Simulation summary

GGA-PBE predicts that a neutral Si vacancy (6-fold site) in SnSi3O8 (Immm) (36-atom cell) has a net μ$_{spin}$ per cell of 3.905 μ_B and a highest spin magnetic moment among all atomic sites of 0.460 μ_B.
vdW-DF-C09 gives an aluminum dopant on a silicon site (AlSi) in B20 cobalt monosilicide (substitution level 1/16) (remark: doubtful) a net μ$_{spin}$ per cell of 0.090 μ_B and a highest spin magnetic moment among all atomic sites of 0.007 μ_B.
r²SCAN predicts that a neutral boron-on-arsenic antisite (BAs) (site 1 of 3) in AlBAs$_2$ (I2$_1$2$_1$2$_1$, no. 24) (32-atom supercell) (remark: doubtful: the k-mesh, or the interpolation on it, may be too coarse) has a net μ$_{spin}$ per cell of 0.074 μ_B and a highest spin magnetic moment among all atomic sites of 0.026 μ_B.
PBE+D3(BJ) gives a carbon dopant on a nitrogen site (CN) (site 1 of 4) in α-trisilicon tetranitride (substitution level 1/16) a net μ$_{spin}$ per cell of 1 μ_B and a highest spin magnetic moment among all atomic sites of 0.360 μ_B.
GGA-PBEsol predicts that a neutral arsenic monovacancy (VAs) in aluminium arsenide (AlAs) (Cmc2$_1$, no. 36) (-1% biaxial strain in the (10$\bar{1}$0) plane, 32-atom supercell) has a net μ$_{spin}$ per cell of 0.944 μ_B and a highest spin magnetic moment among all atomic sites of 0.058 μ_B.
DFT-LDA gives a neutral silicon monovacancy (VSi) in stishovite (silicon(IV) oxide) (24-atom supercell) (remark: doubtful: the moment doesn't fit the electron count, so bands are partly filled on this k-mesh) a net μ$_{spin}$ per cell of 2.984 μ_B and a highest spin magnetic moment among all atomic sites of 0.516 μ_B.
GGA-PBEsol predicts that a lanthanum dopant on a strontium site (LaSr) (12-fold site) in Ruddlesden–Popper Ti$_2$Sr$_3$O$_7$ (substitution level 1/12) (remark: doubtful: the moment doesn't fit the electron count, so bands are partly filled on this k-mesh) has a net μ$_{spin}$ per cell of 0.540 μ_B and a highest spin magnetic moment among all atomic sites of 0.044 μ_B.
WC gives a neutral aluminum monovacancy (VAl) (site 1 of 2) in NbTaAl$_2$N$_4$O$_2$ (P1, no. 1) (30-atom supercell) a net μ$_{spin}$ per cell of 3 μ_B and a highest spin magnetic moment among all atomic sites of 0.879 μ_B.
PBE+D3 predicts that a tin dopant on an antimony site (SnSb) in K$_2$Sb$_2$Al$_2$O$_7$ (P$\bar{3}$m1, no. 164) (substitution level 1/4) has a net μ$_{spin}$ per cell of 1 μ_B and a highest spin magnetic moment among all atomic sites of 0.556 μ_B.
GGA-PBEsol gives an aluminum dopant on a zinc site (AlZn) (next to 4 Se) in Zn$_2$Mg$_2$SSe$_3$ (P3m1, no. 156) (Al doping level: 25%) (remark: doubtful) a net μ$_{spin}$ per cell of 0.218 μ_B and a highest spin magnetic moment among all atomic sites of 0.027 μ_B.
rev-vdW-DF2 gives the neutral iodine self-interstitial (I$_{\mathrm{i}}$) in NiBrI (R3m, no. 160) (24-atom supercell) (remark: doubtful: the moment doesn't fit the electron count, so bands are partly filled on this k-mesh) a net μ$_{spin}$ per cell of 2.076 μ_B and a highest spin magnetic moment among all atomic sites of 1.197 μ_B.
DFT-LDA gives N substituting for O (site 2 of 4) in GeSi3O8 (C2) (12.5% N) a net μ$_{spin}$ per cell of 1 μ_B and a highest spin magnetic moment among all atomic sites of 0.300 μ_B.
GGA-PBEsol predicts that a neutral Th vacancy in ThO2 (Pnma) (24-atom cell) has a net μ$_{spin}$ per cell of 3.974 μ_B and a highest spin magnetic moment among all atomic sites of 0.731 μ_B.
DFT-LDA gives a zinc dopant on an aluminum site (Zn$_{\mathrm{Al}}$) in aluminium orthovanadate (AlVO$_4$) (I$\bar{4}$m2, no. 119) (substitution level 1/5) (remark: doubtful) a net μ$_{spin}$ per cell of 0.000 μ_B and a highest spin magnetic moment among all atomic sites of 0.000 μ_B.
r²SCAN+rVV10 gives an aluminum dopant on a zinc site (AlZn) in ZnBeSe$_2$ (I$\bar{4}$2d, no. 122) (substitution level 1/8) (remark: doubtful: the moment doesn't fit the electron count, so bands are partly filled on this k-mesh) a net μ$_{spin}$ per cell of 0.552 μ_B and a highest spin magnetic moment among all atomic sites of 0.096 μ_B.
DFT-LDA predicts that a neutral Si vacancy (4-fold site) in Ge2SiN4 (R3m) (28-atom cell) has a net μ$_{spin}$ per cell of 0.064 μ_B and a highest spin magnetic moment among all atomic sites of 0.102 μ_B.
GGA-PBEsol predicts that a neutral hydrogen interstitial (H$_{\mathrm{i}}$) in ilmenite-type lithium metaniobate (R$\bar{3}$, no. 148) (40-atom supercell) has a net μ$_{spin}$ per cell of 1 μ_B and a highest spin magnetic moment among all atomic sites of 0.191 μ_B.
GGA-PBE gives Ge substituting for In in CsRbLiInCl6 (F-43m) (1 in 4) (remark: doubtful) a net μ$_{spin}$ per cell of 1 μ_B.
GGA-PBE predicts that a neutral Fe vacancy in rhombohedral BiFeO3 (R3c) (30-atom cell) has a net μ$_{spin}$ per cell of 0.000 μ_B and a highest spin magnetic moment among all atomic sites of 3.551 μ_B.
PBE+D3(BJ) gives an arsenic dopant on an oxygen site (AsO) in hafnium(IV) oxide (HfO$_2$) (P$\bar{3}$m1, no. 164) (substitution level 1/18) a net μ$_{spin}$ per cell of 0.926 μ_B and a highest spin magnetic moment among all atomic sites of 0.278 μ_B.
GGA-PBEsol predicts that Si substituting for P in AlPO4 (I-4) (1 in 5) has a net μ$_{spin}$ per cell of 1 μ_B and a highest spin magnetic moment among all atomic sites of 0.164 μ_B.
LAK predicts that a manganese dopant on a magnesium site (MnMg) (next to 2 Se and 2 Te) in Mg$_3$SeTe$_2$ (I$\bar{4}$m2, no. 119) (Mn doping level: 16.7%) has a net μ$_{spin}$ per cell of 5 μ_B and a highest spin magnetic moment among all atomic sites of 4.417 μ_B.
GGA-PBEsol predicts that a neutral nitrogen monovacancy (VN) (site 2 of 8) in Si$_5$GeN$_8$ (Pm, no. 6) (28-atom supercell) has a net μ$_{spin}$ per cell of 1 μ_B and a highest spin magnetic moment among all atomic sites of 0.094 μ_B.
GGA-PBE predicts that an iron dopant on a titanium site (FeTi) (site 2 of 2) in Ti$_2$ZrPb$_3$O$_9$ (P4mm, no. 99) (substitution level 1/4) (remark: doubtful) has a net μ$_{spin}$ per cell of 2.001 μ_B and a highest spin magnetic moment among all atomic sites of 1.568 μ_B.